First-principles data

[PET-OMAD-S (machine-learned potential)] tetragonal MgCdZn2Te4 (I-42m): Hill-averaged shear modulus G_H = 17.21 GPa, modulus of elasticity (Hill average) = 45.41 GPa, elastic stiffness constant C11 = 55.86 GPa, elastic stiffness constant C12 = 33.46 GPa, elastic stiffness constant C13 = 35.15 GPa, elastic stiffness constant C33 = 58.44 GPa
[MACE-MPA-0 (machine-learned potential)] monoclinic Cu2CdSiSe2Te2 (C2): Hill-averaged shear modulus G_H = 19.31 GPa, modulus of elasticity (Hill average) = 51.24 GPa, maximum zone-centre vibrational frequency of the computational cell = 343.5 cm^-1, Poisson's ratio (Voigt–Reuss–Hill average) = 0.327, polycrystalline longitudinal sound velocity = 3.718 km s⁻¹, polycrystalline transverse sound velocity = 1.887 km s⁻¹
[DFT-PBEsol] rhombohedral Hg2Zn3S2Te3 (R3m): Hill-averaged shear modulus G_H = 19.17 GPa, modulus of elasticity (Hill average) = 51.26 GPa, elastic stiffness constant C11 = 79.22 GPa, elastic stiffness constant C12 = 37.73 GPa, elastic stiffness constant C13 = 35.21 GPa, elastic stiffness constant C33 = 97.95 GPa
[MACE-MPA-0 (machine-learned potential)] monoclinic Na2Li2HfO4 (C2/m): Hill-averaged shear modulus G_H = 40.74 GPa, modulus of elasticity (Hill average) = 101.5 GPa, Poisson's ratio (Voigt–Reuss–Hill average) = 0.245, polycrystalline longitudinal sound velocity = 5.175 km s⁻¹, polycrystalline transverse sound velocity = 3.007 km s⁻¹, Debye temperature from elastic wave velocities = 429.4 K
[MACE-MPA-0 (machine-learned potential)] trigonal Na3ClBr2 (P-3m1): Hill-averaged shear modulus G_H = 12.54 GPa, modulus of elasticity (Hill average) = 31.19 GPa, elastic stiffness constant C11 = 36.21 GPa, elastic stiffness constant C12 = 11.67 GPa, elastic stiffness constant C13 = 12.95 GPa, elastic stiffness constant C33 = 34.74 GPa
[DFT-PBEsol] monoclinic Sn5PbS2Se4 (C2/m): Hill-averaged shear modulus G_H = 30.82 GPa, modulus of elasticity (Hill average) = 78.07 GPa, maximum zone-centre vibrational frequency of the computational cell = 191.6 cm^-1, Poisson's ratio (Voigt–Reuss–Hill average) = 0.267, polycrystalline longitudinal sound velocity = 3.905 km s⁻¹, polycrystalline transverse sound velocity = 2.202 km s⁻¹
[DFT-PBEsol] trigonal B2NP (P3m1): Hill-averaged shear modulus G_H = 190.8 GPa, modulus of elasticity (Hill average) = 444.7 GPa, elastic stiffness constant C11 = 459.2 GPa, elastic stiffness constant C12 = 89.33 GPa, elastic stiffness constant C13 = 62.69 GPa, elastic stiffness constant C33 = 664.8 GPa
[PET-OMat-S (machine-learned potential)] monoclinic Mg2Hg4Se5S (Cm): Hill-averaged shear modulus G_H = 15.14 GPa, modulus of elasticity (Hill average) = 40.73 GPa, maximum zone-centre vibrational frequency of the computational cell = 313.4 cm^-1, mixing enthalpy with respect to Imm2 MgHg2S3 and Imm2 MgHg2Se3 = -3.113 meV/atom, Poisson's ratio (Voigt–Reuss–Hill average) = 0.345, polycrystalline longitudinal sound velocity = 3.221 km s⁻¹
[SevenNet-l3i5 (machine-learned potential)] YNi2Cu4 (I4/mmm): Hill-averaged shear modulus G_H = 40.05 GPa, modulus of elasticity (Hill average) = 108.3 GPa, elastic stiffness constant C11 = 162.5 GPa, elastic stiffness constant C12 = 118.3 GPa, elastic stiffness constant C13 = 78.39 GPa, elastic stiffness constant C33 = 220.2 GPa
[PET-OMAD-S (machine-learned potential)] Ag2InBSe4 (I-4): Hill-averaged shear modulus G_H = 17.47 GPa, modulus of elasticity (Hill average) = 48.01 GPa, elastic stiffness constant C11 = 82.91 GPa, elastic stiffness constant C12 = 56.00 GPa, elastic stiffness constant C13 = 54.66 GPa, elastic stiffness constant C33 = 77.91 GPa
[rigid-ion Morse (force field)] rhombohedral BaSr2Sc4O9 (R-3m): Hill-averaged shear modulus G_H = 67.85 GPa, modulus of elasticity (Hill average) = 173.6 GPa, elastic stiffness constant C11 = 232.5 GPa, elastic stiffness constant C12 = 83.81 GPa, elastic stiffness constant C13 = 67.39 GPa, elastic stiffness constant C33 = 279.6 GPa
[PET-OMAD-S (machine-learned potential)] orthorhombic YIrZn (Cmcm): Hill-averaged shear modulus G_H = 46.70 GPa, modulus of elasticity (Hill average) = 124.0 GPa, Poisson's ratio (Voigt–Reuss–Hill average) = 0.328, polycrystalline longitudinal sound velocity = 4.183 km s⁻¹, polycrystalline transverse sound velocity = 2.116 km s⁻¹, Debye temperature from elastic wave velocities = 267.6 K